DFT (LDA) run on Si5C3Ge2 (Imm2, No. 44), +3% strain along [001], no Poisson relaxation finished: electronic density of states near the Fermi level (within about 0.2 eV) = 0.154 states/eV per atom
DFT-r2SCAN run on HfVO4 (I-4m2, No. 119) finished: electronic density of states near the Fermi level (within about 0.2 eV) = 0.560 states/eV per atom, spin polarization near the Fermi level = 100 %, largest atomic spin magnetic moment = 1.078 μ_B
RPBE run on NbSeTe (P-3m1, No. 164) finished: electronic density of states near the Fermi level (within about 0.2 eV) = 0.991 states/eV per atom
DFT-PBEsol run on VNbO4 (P-4m2, No. 115) (remark: doubtful) finished: electronic density of states near the Fermi level (within about 0.2 eV) = 0.314 states/eV per atom, spin polarization near the Fermi level = 85.42 %
SCAN run on niobium diselenide, isolated sheet finished: electronic density of states near the Fermi level (within about 0.2 eV) = 0.874 states/eV per atom
PBEsol+D3(BJ) run on AlBP2 (P-3m1, No. 164) finished: electronic density of states near the Fermi level (within about 0.2 eV) = 0.315 states/eV per atom
DFT-r2SCAN run on AuZr2 (I4/mmm, No. 139) finished: electronic density of states near the Fermi level (within about 0.2 eV) = 0.450 states/eV per atom, avg. Fermi velocity v_F = 4.479 10⁵ m/s
RPBE run on B2 NiGa (Pm-3m) finished: electronic density of states near the Fermi level (within about 0.2 eV) = 0.426 states/eV per atom, avg. Fermi velocity v_F = 7.012 10⁵ m/s
DFT-PBE run on Hf3Zr2N5 (R-3m, No. 166), (0001)-plane biaxial strain: -1% finished: electronic density of states near the Fermi level (within about 0.2 eV) = 0.332 states/eV per atom, E_strained − E_unstrained = 3.483 meV/atom, mean biaxial stress (tension positive) = -4.645 GPa
DFT (LDA) run on AgNaO (P4/mmm, No. 123), P = 2.5 GPa (remark: doubtful) finished: electronic density of states near the Fermi level (within about 0.2 eV) = 0.071 states/eV per atom
RPBE run on MnFe7 (Cmmm, No. 65) (remark: doubtful) finished: electronic density of states near the Fermi level (within about 0.2 eV) = 1.049 states/eV per atom, spin polarization near the Fermi level = 26.11 %, largest atomic spin magnetic moment = 2.297 μ_B
DFT-PBE run on TiCoAl2 (Pmmm, No. 47), at the lattice parameters of TiCoCu2 finished: electronic density of states near the Fermi level (within about 0.2 eV) = 0.666 states/eV per atom, avg. Fermi velocity v_F = 3.077 10⁵ m/s, directionally averaged bare plasma frequency = 4.492 eV, ρ_0λ averaged over transport directions = 9.676 10⁻¹⁶ Ω m²
DFT-PBEsol run on TaNbAsP (Imm2), -2.4% biaxial strain in the (010) plane finished: electronic density of states near the Fermi level (within about 0.2 eV) = 0.159 states/eV per atom, avg. Fermi velocity v_F = 3.682 10⁵ m/s, E_strained − E_unstrained = 17.07 meV/atom, mean biaxial stress (tension positive) = -7.063 GPa
BLYP run on MgGa3 (Pm-3m, No. 221) finished: electronic density of states near the Fermi level (within about 0.2 eV) = 0.404 states/eV per atom, avg. Fermi velocity v_F = 11.29 10⁵ m/s, polycrystalline shear modulus in the Voigt-Reuss-Hill approximation = 3.75 GPa, E_Hill = 10.83 GPa, elastic stiffness coefficient c11 = 42.24 GPa, elastic stiffness coefficient c12 = 27.73 GPa
DFT (LDA) run on HS (P63mc) finished: electronic density of states near the Fermi level (within about 0.2 eV) = 0.390 states/eV per atom, avg. Fermi velocity v_F = 7.259 10⁵ m/s, energy relative to the P41212 phase = 336.6 meV/atom
DFT-PBE run on GeSi4C4Sn (R3m, No. 160), (0001) biaxial strain, ε_∥ = +1.6%, ε_⊥ = 0 finished: electronic density of states near the Fermi level (within about 0.2 eV) = 0.118 states/eV per atom, mean biaxial stress (tension positive) = 5.049 GPa
LDA+SOC run on GaAl (R-3m, No. 166), (0001)-plane biaxial strain: -3% finished: electronic density of states near the Fermi level (within about 0.2 eV) = 0.402 states/eV per atom
rSCAN run on PdPtGeSi (Pmn2_1, No. 31) finished: electronic density of states near the Fermi level (within about 0.2 eV) = 0.228 states/eV per atom
LDA (VWN) run on zinc silicon nitride (P-6m2, No. 187) finished: electronic density of states near the Fermi level (within about 0.2 eV) = 0.270 states/eV per atom, avg. Fermi velocity v_F = 5.080 10⁵ m/s
DFT (LDA) run on nickel(II) oxide (Fm-3m, No. 225) (remark: not the ground state) finished: electronic density of states near the Fermi level (within about 0.2 eV) = 0.885 states/eV per atom, avg. Fermi velocity v_F = 4.278 10⁵ m/s, largest atomic spin magnetic moment = 0.007 μ_B; vs measured: ordered moment = 1.81 μB (for Ni, neutron diffraction)
WC run on beta-CoGa, -3.6% strain along [110], no Poisson relaxation finished: electronic density of states near the Fermi level (within about 0.2 eV) = 0.594 states/eV per atom, avg. Fermi velocity v_F = 2.780 10⁵ m/s
DFT-PBEsol run on orthorhombic ruthenium diboride finished: electronic density of states near the Fermi level (within about 0.2 eV) = 0.217 states/eV per atom
DFT (LDA) run on NaCl-type indium monotelluride finished: electronic density of states near the Fermi level (within about 0.2 eV) = 0.424 states/eV per atom
PBE+D3(BJ) run on SnAl4 (R-3m, No. 166) finished: electronic density of states near the Fermi level (within about 0.2 eV) = 0.434 states/eV per atom
GFN1-xTB (tight binding) run on Zr2TaNbS4Se4, isolated sheet, +1.5% equibiaxial in-plane strain finished: electronic density of states near the Fermi level (within about 0.2 eV) = 1.073 states/eV per atom, E_strained − E_unstrained = 3.015 meV/atom, mean in-plane stress (σ_xx + σ_yy)/2 (negative in compression) = 0.759 N/m
revTPSS run on tungsten tetraboride (Immm, No. 71) finished: electronic density of states near the Fermi level (within about 0.2 eV) = 0.079 states/eV per atom
DFT-PBE run on HfTaC2 (P4/mmm, No. 123) finished: electronic density of states near the Fermi level (within about 0.2 eV) = 0.272 states/eV per atom
DFT-PBEsol run on Sc2GaBi3 (P-6m2) finished: electronic density of states near the Fermi level (within about 0.2 eV) = 0.682 states/eV per atom
DFT (LDA) run on VNbSiN (R3m, No. 160), P = 6 GPa finished: electronic density of states near the Fermi level (within about 0.2 eV) = 0.970 states/eV per atom, avg. Fermi velocity v_F = 2.947 10⁵ m/s
WC run on Ti3Cu (Pm-3n, No. 223), at the lattice parameters of Ti3Au (remark: doubtful: the average over energy may be far from the value at the Fermi level itself, and can even change the other way) finished: electronic density of states near the Fermi level (within about 0.2 eV) = 1.343 states/eV per atom
DFT-PBE run on Sn2PbSi5 (Cmm2), +2% biaxial strain in the (001) plane finished: electronic density of states near the Fermi level (within about 0.2 eV) = 0.071 states/eV per atom
DFT (LDA) run on Os2FeSn (Fm-3m, No. 225) finished: electronic density of states near the Fermi level (within about 0.2 eV) = 1.161 states/eV per atom, avg. Fermi velocity v_F = 2.717 10⁵ m/s, spin polarization near the Fermi level = 5.11 %, largest atomic spin magnetic moment = 2.565 μ_B